First-principles data

Q: What does PBEsol give for hexagonal WMoN$_{2}$ (P6$_{3}$/mmc) ((0001) plane strained biaxially by +0.8%)?
A: The volume is 10.0 Å³/atom.

Q: What does PET-OMat-S (machine-learned potential) give for rhombohedral Ni$_{3}$In$_{2}$PBr (R3m) ((0001) plane strained biaxially by -2%)?
A: The volume is 16.8 Å³/atom.